{"formula": "silver aluminum fluoride Ag2AlF5", "case": "slab model of the (010) surface, thickness: approx. 14 Å, indexing: ordered cell, substitution: H for outermost F", "xc": "HSEsol", "computed band gap Eg [eV]": 2.41}
{"formula": "fergusonite LaNbO4", "sg": "C2/c", "case": "Ru substituting for Nb, 25% Ru", "xc": "r²SCAN", "total spin moment ms of the cell [μ_B]": 1, "largest on-site spin moment [μ_B]": 0.541}
{"formula": "rhombohedral Mg2Zn3S3Te2(11-20) surface", "sg": "R3m", "case": "4.1 Å thick", "xc": "WC", "computed direct gap Eg,dir [eV]": 3.370}
{"formula": "NaCl-type InAs", "case": "nickel-on-indium substitution, site fraction 1/16", "xc": "GGA-PBEsol", "DOS within ~0.4 eV of EF [states/eV per atom]": 0.502}